DFT results

tetragonal NaAgCl2 (space group P-4m2); PET-OMat-S (machine-learned potential); maximum phonon frequency at Γ (simulation cell): 204.1 cm-1
monoclinic Sc6Sb2PS3 (space group C2/m); PET-OMAD-S (machine-learned potential); maximum phonon frequency at Γ (simulation cell): 321.7 cm-1
tetragonal Au2CuPSe4 (space group I-4); r2SCAN; maximum phonon frequency at Γ (simulation cell): 335.0 cm-1
Cs2SnGeF2Br4 (space group Pm); HSE06 (remark: doubtful: two programs disagree under PBEsol); maximum phonon frequency at Γ (simulation cell): 525.0 cm-1
MgS (space group I-4m2), on the lattice of MnS; r2SCAN; maximum phonon frequency at Γ (simulation cell): 374.9 cm-1
monoclinic InAlTeS2 (space group Cm); HSE06+D3(BJ); maximum phonon frequency at Γ (simulation cell): 487.5 cm-1
tetragonal Ca2HgGe (space group I4/mmm); MACE-MPA-0 (machine-learned potential) (remark: doubtful); maximum phonon frequency at Γ (simulation cell): 178.9 cm-1
SnPb3S3Se (space group Cm); r2SCAN; maximum phonon frequency at Γ (simulation cell): 217.3 cm-1